When cubic BaSrZnWO6 (space group F-43m) is calculated with DFT-LDA (remark: doubtful: the cell and its end members may not have kept one structure), the ΔE_mix vs. Fm-3m Sr2ZnWO6 and Fm-3m Ba2ZnWO6 is 5.085 meV/atom. When a nanosheet of SrFI is calculated with PBE0@PBE, the IP is 7.78 eV. We ran DFT (PBEsol) on orthorhombic SnGeSi4(010) (space group Imm2) (6.0 Å thick hydrogen-passivated film) and found that its slab thickness between the outermost non-H nuclei is 4.089 Å and its shortest distance between non-H atoms is 2.341 Å. We ran DFT (r2SCAN) on bismuth on the silicon site (site 2 of 2) in orthorhombic ordered Si0.75Ge0.25O2 (space group Cmmm) (substituted fraction x = 1/6) and found that its unit-cell edge length a is 6.046 Å, its b is 7.382 Å, its unit-cell parameter c is 5.379 Å, its mean dopant–neighbour distance over the 6 closest atoms is 2.283 Å and its relative variation of the volume per atom is 22.48 %. We ran DFT-LDA on hexagonal HfSiC2(11-20) (space group P63mc) (8.3-Å-thick slab) and found that its IP is 3.92 eV. We ran DFT (PBEsol) on neutral magnesium on the silicon site in rhombohedral Mg2HfSiO6 (space group R3) (supercell of 40 atoms) and found that its M_tot per cell is 2 Bohr magnetons and its highest spin moment of any atom is 0.149 Bohr magnetons. When beta-Sn3N4(0001) (space group P63/m) (8.6-Å-thick slab) is calculated with DFT (r2SCAN), the CBM depth below vacuum is 5.60 eV. We ran DFT (PBEsol) on cubic ordered In0.75Ga0.25Sb (space group P-43m) and found that its incompressibility is 46 GPa. We ran DFT (PBE) on antimony on the tellurium site in zinc-blende HgTe (25% Sb substitution) and found that its unit-cell edge length a is 6.628 Å, its mean dopant–neighbour distance over the 4 closest atoms is 2.789 Å and its relative variation of the volume per atom is -1.284 %. We ran DFT (r2SCAN) on silicon on the aluminum site (site 2 of 4) in trigonal indium aluminum nitride InAl2N3 (space group P3m1) (substituted fraction x = 1/12) (remark: doubtful) and found that its M_tot per cell is 0.125 Bohr magnetons and its highest spin moment of any atom is 0.008 Bohr magnetons. When a neutral Ge-on-Si antisite in Si4Ge3C (space group P-42m) (under -3% of biaxial strain in the (001) plane, 32-atom cell, from the pure elements) is calculated with WC (remark: doubtful: it includes the strain energy of another functional's geometry), the defect formation energy is 0.33 eV. We ran DFT (r2SCAN) on the (100) surface of PdNiGe2 (space group Pmn21) (5.4 Å film) and found that its near-Fermi-level density of states (DOS, window half-width ≈ 0.2 eV) is 0.430 states/eV per atom. When cubic lithium calcium hydride LiCaH3 (space group Pm-3m) is calculated with DFT (PBEsol), the unit-cell edge length a is 3.574 Å, the ρ is 1.820 g/cm3, the average nearest-neighbour interatomic distance is 1.935 Å and the mean bond length at the Ca site for 12-fold coordination is 2.527 Å. When HfZrSi4 (space group F222) is calculated with DFT (PBE), the unit-cell edge length a is 5.081 Å, the b is 8.662 Å, the unit-cell parameter c is 8.955 Å, the ρ is 6.439 g/cm3, the average nearest-neighbour interatomic distance is 2.652 Å and the mean bond length at the Zr site for 14-fold coordination is 2.981 Å. We ran rSCAN on rhombohedral ordered Ta0.5Nb0.5C (space group R-3m) and found that its near-Fermi-level density of states (DOS, window half-width ≈ 0.4 eV) is 0.324 states/eV per atom. When antimony on the arsenic site in orthorhombic ordered InP0.75As0.25 (space group Amm2) (substituted fraction x = 1/4) is calculated with PBE+D3(BJ), the calculated occupied-unoccupied gap is 0.071 eV. We ran PET-MAD-S 1.6 (machine-learned potential) on tetragonal ordered GaSb0.5P0.5 (space group P-4m2) and found that its VRH shear modulus G is 37.53 GPa, its Hill-averaged Young's modulus is 93.40 GPa, its ΔE_mix vs. F-43m GaP and F-43m GaSb is 78.22 meV/atom, its Poisson's ratio νH in the Hill approximation is 0.244, its longitudinal wave speed cL in a polycrystal is 4.716 km s⁻¹ and its vt (polycrystal) is 2.744 km s⁻¹. We ran DFT (PBE) on Pb substituting for Ga in Fe3GaO6 (space group R3) (1 in 4) and found that its unit-cell edge length a is 5.108 Å, its unit-cell parameter c is 13.96 Å, its mean dopant–neighbour distance over the 6 closest atoms is 2.262 Å and its relative variation of the volume per atom is 3.402 %. We ran DFT (r2SCAN) on rhombohedral indium aluminum oxide InAlO3 (space group R32) (remark: doubtful: it includes the strain energy of another functional's geometry) and found that its ΔEf is -2.46 eV per atom. We ran SCC-DFTB+LJ (tight binding) on a substitutional nitrogen dopant in a sheet of C (with 3.12% nitrogen and +1.5% equibiaxial strain in the sheet plane) (remark: doubtful) and found that its M_tot per cell is 0.000 Bohr magnetons and its highest spin moment of any atom is 0.000 Bohr magnetons. When tetragonal strontium titanium tin oxide Sr2TiSnO6(100) (space group I4/m) (5.6-Å-thick slab) is calculated with DFT (PBE), the CBM depth below vacuum is 2.31 eV. We ran DFT (PBE) on the (111) surface of ceria (CeO2) (space group Fm-3m) (9.5 Å film) and found that its CBM depth below vacuum is 4.49 eV. Experimentally, CeO2 (Fm-3m) has an electron affinity of 4 eV (from conduction band minimum versus vacuum). When 1T-TaSe2 (space group P-3m1) is calculated with optB88-vdW, the near-Fermi-level density of states (DOS, window half-width ≈ 0.2 eV) is 0.567 states/eV per atom and the average band velocity magnitude at EF is 4.757 10⁵ m/s. We ran DFT (PBE) on rock-salt ScN(001) (15.8-Å-thick slab) and found that its average nearest-neighbour interatomic distance is 2.218 Å, its extent of the slab's atomic coordinates along the surface normal is 13.42 Å and its closest atom–atom distance is 2.181 Å.